Simulation summary

Within PBEsol+DMFT, monoclinic nickel gallium sulfide (NiGa2S4) (C2/m) (-1.5% uniaxial strain along [010]) is found to have a largest lasting moment of a d shell in the paramagnet of 1.766 μB and a largest instantaneous moment of a d shell of 1.843 μB.
tetragonal ScZrNi2 (P4/mmm) was studied in r²SCAN+rVV10, where its volume equals 16 Å³/atom.